Calculated properties

r²SCAN+rVV10 gives KAuTe (#194) an energy of formation of -0.74 eV per atom. DFT (PBEsol) predicts that Ba3Sr2F10 (#166) has an energy of formation of -3.91 eV per atom. r²SCAN+U predicts that Mn6VO8 (#111) has an energy of formation of -2.03 eV per atom. r2SCAN meta-GGA gives CaBeF4 (#141) an energy of formation of -3.91 eV per atom. DFT (PBE) gives ScMoF6 (#123) an energy of formation of -3.09 eV per atom. HSE06 hybrid DFT predicts that MgBeH4 (#63) has an energy of formation of -0.14 eV per atom. r²SCAN+rVV10 predicts that Li2LaAs2 (#129) has an energy of formation of -1.13 eV per atom. r2SCAN meta-GGA predicts that RbNi2S2 (#139) has an energy of formation of -0.73 eV per atom. r²SCAN+U gives RbFe2F6 (#69) an energy of formation of -2.69 eV per atom. r2SCAN meta-GGA gives CsAgBr3 (#12) an energy of formation of -1.05 eV per atom. r2SCAN meta-GGA predicts that LaMnON (#59) has an energy of formation of -1.96 eV per atom. r²SCAN+rVV10 gives Mg2Cd2TeS3 (P-4m2) an energy of formation of -1.11 eV per atom. r2SCAN meta-GGA gives RbTl2F7 (#139) an energy of formation of -2.19 eV per atom. r²SCAN+U gives Na4FeO2F3 (#11) an energy of formation of -2.45 eV per atom. r2SCAN meta-GGA gives BeW2O7 (#146) an energy of formation of -2.40 eV per atom. r²SCAN+U predicts that Na2WTcO6 (C2/m) has an energy of formation of -2.11 eV per atom. r2SCAN meta-GGA gives CrUS3 (#62) an energy of formation of -1.50 eV per atom. DFT (PBE) gives YOs4B4 (#86) (spin polarisation off) an energy of formation of -0.38 eV per atom. r2SCAN meta-GGA predicts that TmAgF4 (#125) has an energy of formation of -3.39 eV per atom. r²SCAN+rVV10 predicts that Na2MnGeO4 (Pc) has an energy of formation of -1.97 eV per atom. r²SCAN+U predicts that Ba3Fe2O7 (#63) has an energy of formation of -2.32 eV per atom. r²SCAN+D4 predicts that FeOCl-type ZrNBr has an energy of formation of -1.92 eV per atom. r²SCAN+rVV10 predicts that Na6PdI8 (#225) has an energy of formation of -1.18 eV per atom. DFT (PBE) predicts that GdMg5Cu2 (#71) has an energy of formation of -0.10 eV per atom.